{"formula": "Sr2Pb", "sg": "P6_3/mmc, hexagonal", "xc": "DFT (r2SCAN)", "remark": "only rough, in a semimetal", "plasma frequency anisotropy ωp,mid/ωp,max along the principal axes": 0.96}
{"formula": "CsCrI3", "sg": "C2/c, monoclinic", "xc": "r2SCAN+rVV10", "ΔHf [eV atom⁻¹]": -1.1}
{"formula": "KAgNb2O6", "sg": "R3, rhombohedral", "xc": "DFT (r2SCAN)", "ΔHf [eV atom⁻¹]": -2.4}
{"formula": "NaHSe", "sg": "R3m, rhombohedral", "xc": "r2SCAN+rVV10", "net magnetization [μB per atom]": 0.0}
{"formula": "NaIrS2", "sg": "P63/mmc", "xc": "r2SCAN+rVV10", "static εr": 11}
{"formula": "LiCoTi2O6", "sg": "R3, rhombohedral", "xc": "r2SCAN+rVV10", "net magnetization [μB per atom]": 0.0}
{"formula": "Li2ZrN2", "sg": "P-3m1, trigonal", "xc": "hybrid DFT (HSE06)", "theoretical min. direct gap [eV]": 3.54}
{"formula": "NaGaTe2", "sg": "I4/mcm", "xc": "HSE06+D3", "net magnetization [μB per atom]": 0.0}
{"formula": "Na3Cu3As2", "sg": "R-3m, rhombohedral", "xc": "hybrid DFT (HSE06)", "theoretical min. direct gap [eV]": 1.17}
{"formula": "RbAlTiO4", "sg": "Pnn2, orthorhombic", "case": "nonmagnetic calculation", "xc": "DFT (r2SCAN)", "theoretical Eg [eV]": 5.2}
{"formula": "Na2HgO2", "sg": "I4/mmm, tetragonal", "xc": "hybrid DFT (HSE06)", "theoretical min. direct gap [eV]": 3.15, "ρ [g/cm^3]": 5.92, "energy relative to the most stable decomposition products [meV per atom]": -134}
{"formula": "KNa2NbO4", "sg": "I-42m", "xc": "DFT (r2SCAN)", "cell volume per atom [Å³/atom]": 16}
{"formula": "PbCdF6", "sg": "R-3, rhombohedral", "xc": "DFT (r2SCAN)", "high-frequency dielectric constant": 2.53, "lowest zone-centre optical mode frequency [cm-1]": 93, "highest zone-centre phonon wavenumber with the longitudinal-optical (LO) correction [cm-1]": 554}
{"formula": "InTiNbN4", "sg": "Ima2", "xc": "DFT (PBEsol)", "remark": "without LO-TO splitting", "ω_max(Γ) [cm-1]": 801}
{"formula": "Cs2KZnH5", "sg": "I4/mcm, tetragonal", "xc": "r2SCAN+rVV10", "ρ [g/cm^3]": 3.28, "energy relative to the most stable decomposition products [meV per atom]": 41, "E_coh [eV atom⁻¹]": 2.07}
{"formula": "K2MgGeSe4", "sg": "I-42m, tetragonal", "xc": "r2SCAN+rVV10", "ρ [g/cm^3]": 3.86, "energy relative to the most stable decomposition products [meV per atom]": -16, "E_coh [eV atom⁻¹]": 3.46}